compound; symmetry; system; experiment; method; lowest zone-centre optic mode frequency (negative when imaginary) [1/cm]; average electronic part of the relative permittivity; zero-frequency electronic refractive index (directional average)
AgAlS2; Pna2_1, No. 33; at 2 GPa; AgAlS2 (chalcopyrite, I-42d) at ambient pressure: refractive index = 2.3; DFT (r2SCAN); 34.92; 5.283; 2.299